{"formula": "cubic Fe1 S1 Se1", "sg": "P213, no. 198", "case": "(001) surface, 13.8 Å thick film", "xc": "TASK", "electron affinity [eV]": 3.69}
{"formula": "monoclinic Pb2 S1 Se1 Sn1 Te1", "sg": "Cm, no. 8", "xc": "LDA", "remark": "doubtful: it includes the strain energy of another functional's geometry", "formation enthalpy [eV per atom]": -0.42}
{"formula": "orthorhombic Ge1 Mg1 Sr1", "sg": "Pnma, no. 62", "case": "(100) surface, 11.6 Å thick film", "xc": "SCAN", "work function [eV]": 4.20}
{"formula": "C49 TiSi2", "sg": "Cmcm, no. 63", "xc": "PBEsol+DMFT", "largest screened d-shell local moment in the paramagnetic phase [μ_B]": 0.063, "maximum instantaneous local moment of a d shell [μ_B]": 1.633, "ratio of the quasiparticle effective mass to the band mass": 1.097}